Calculations on Ni on Ga's site in Ga7AlAs8 (F-43m) (an ordered alloy, on the 4a site with 4 As neighbours at a mean 2.46 Å) with r2SCAN yield a r_min(Ni–As), charge state q = 0 of 2.35 Å, an off-center displacement of Ni (charge state 0) of 0.06 Å, a r_min(Ni–As), charge state q = -1 of 2.33 Å, an off-center displacement of Ni (charge state -1) of 0.06 Å, a r_min(Ni–As), charge state q = -2 of 2.30 Å and an off-center displacement of Ni (charge state -2) of 0.07 Å.